We ran r²SCAN on In₂SeTe₂ quintuple layer of α-In₂Se₃ type (Te-In-Se-In-Te from the top) (in a form with sixfold metals and the middle anion centred (AbCaB), on its own relaxed lattice) (remark: not checked against measurements) and found that its energy relative to the polar phase is 357.38 meV per 5-atom cell. When single-layer GaInSe₂Te with the α-In₂Se₃ structure, layer sequence Se–Ga–Te–In–Se from the bottom (E(AbCaB) − E(polar, fourfold metal below), AbCaB with sixfold metals and centred middle anion in the polar cell) is calculated with LDA (remark: not checked against measurements; rough, as the gap is nearly or fully closed; the gap closes away from the polar form, so it's sensitive to the k-mesh), the energy relative to the polar phase is 125.66 meV per 5-atom cell. When monolayer Al₂SSe₂ in the α-In₂Se₃ structure with atomic sequence S–Al–Se–Al–Se from bottom to top (opposite-polarity state, independently optimized lattice, zero at the polar form with the fourfold cation beneath) is calculated with LDA (remark: not checked against measurements), the energy relative to the polar phase is 53.97 meV per 5-atom cell. We ran r²SCAN on monolayer Ga₂SeTe₂ in the α-In₂Se₃ structure with atomic sequence Se–Ga–Te–Ga–Te from bottom to top (reference: polar form with bottom tetrahedral metal, AbCaB configuration with both cations octahedral and the middle anion centred, at its own equilibrium lattice constant) (remark: not checked against measurements; rough, as the gap is nearly or fully closed; the gap closes away from the polar form, so it's sensitive to the k-mesh; the polar form is unstable) and found that its energy relative to the polar phase is 292.95 meV per 5-atom cell. We ran r²SCAN on an α-In2Se3-type monolayer of AlGaSe3 (Se-Al-Se-Ga-Se from the bottom) (the polar form is the one with its fourfold metal below, in a form with sixfold metals and the middle anion centred (AbCaB), on its own relaxed lattice) (remark: not checked against measurements) and found that its energy relative to the polar phase is 205.39 meV per 5-atom cell. When a single quintuple layer of GaInSe₃ in the α-In₂Se₃ type with Se-Ga-Se-In-Se atomic sheets from the bottom (reversed form (fourfold metal above) on the polar form's lattice, polar form being the one with its fourfold metal below) is calculated with r2SCAN+rVV10 (remark: not checked against measurements), the energy relative to the polar phase is 460.90 meV per 5-atom cell and the step in the planar-averaged electrostatic potential, upper vacuum minus lower is 1.145 V. We ran GGA-PBEsol on single-layer AlInS₂Se with the α-In₂Se₃ structure, layer sequence S–Al–Se–In–S from the bottom (the polar form is the one with its fourfold metal below, in a form with sixfold metals and the middle anion off-centre, on the polar form's lattice) (remark: not checked against measurements) and found that its energy relative to the polar phase is -62.44 meV per 5-atom cell. When single-layer GaInSeTe₂ with the α-In₂Se₃ structure, layer sequence Te–Ga–Se–In–Te from the bottom (also polar but AbBaC-stacked, fixed at the polar form's lattice parameter, the polar form having its fourfold metal underneath) is calculated with r2SCAN+rVV10 (remark: not checked against measurements; the gap closes away from the polar form, so it's sensitive to the k-mesh), the energy relative to the polar phase is 18.58 meV per 5-atom cell.